Computed values

tetragonal lithium calcium germanate (space group #121) / DFT-HSE06 / total magnetic moment per atom 0.00 μB per atom
orthorhombic SrCaSi3 (space group #63) / DFT (LDA) / total magnetic moment per atom 0.00 μB per atom
tetragonal Hg4Te2SeS (space group #121) / r2SCANh / total magnetic moment per atom 0.00 μB per atom
Ti8C2N3 (space group C2/m) / DFT-PBEsol / total magnetic moment per atom 0.00 μB per atom
monoclinic Bi2Sn4Se7 (space group #12) / r2SCAN+rVV10 / total magnetic moment per atom 0.00 μB per atom
MgCdSe2 (space group P-4m2) / DFT-HSE06 / total magnetic moment per atom 0.00 μB per atom
white phosphorus (space group #2) / r2SCAN+rVV10 / total magnetic moment per atom 0.00 μB per atom
triclinic Bi12FeTa3O28 (space group #1) / DFT-r2SCAN (remark: the magnetic order is undecided) / total magnetic moment per atom 0.07 μB per atom
orthorhombic Ba3RhZn3 (space group #63) / DFT-r2SCAN / total magnetic moment per atom 0.00 μB per atom
triclinic La17BiSc6O36 (space group #1) / DFT-HSE06 / total magnetic moment per atom 0.00 μB per atom
TaGa (space group Cmcm) / r2SCAN+rVV10 / total magnetic moment per atom 0.00 μB per atom
monoclinic MgHg2Cd2Te5 (space group #5) / DFT-r2SCAN / total magnetic moment per atom 0.00 μB per atom
tetragonal barium magnesium disilicate (space group #113) / DFT-r2SCAN / total magnetic moment per atom 0.00 μB per atom
Na2CoGeO4 (space group Pc) / r2SCAN+U (remark: the magnetic order is undecided) / total magnetic moment per atom 0.38 μB per atom
monoclinic Sc6Ga2O (space group #14) / DFT-r2SCAN (remark: the magnetic order is undecided) / total magnetic moment per atom 0.41 μB per atom
orthorhombic Pd4Cu5 (space group #71) / DFT-r2SCAN / total magnetic moment per atom 0.00 μB per atom
rhombohedral KY18Cu5Si6S42 (space group #146) / r2SCANh / total magnetic moment per atom 0.00 μB per atom
rhombohedral Ti12Ga8N3 (space group #155) / DFT-r2SCAN / total magnetic moment per atom 0.00 μB per atom
Tl2BeGeTe4 (space group I-42m) / DFT-r2SCAN / total magnetic moment per atom 0.00 μB per atom
monoclinic Lu7Y8ScO16(O2)8 (space group #8) / DFT-r2SCAN / total magnetic moment per atom 0.00 μB per atom
SrCa7Sc16Se32 (space group C2/m) / HSEsol / total magnetic moment per atom 0.00 μB per atom
orthorhombic Y2NiRh4B4 (space group #69) / DFT-r2SCAN / total magnetic moment per atom 0.00 μB per atom
monoclinic Sc5GeS5 (space group #12) / r2SCAN+rVV10 / total magnetic moment per atom 0.00 μB per atom
rhombohedral DyCu3S3 (space group #148) / DFT-r2SCAN (remark: 4f moments left out) / total magnetic moment per atom 0.00 μB per atom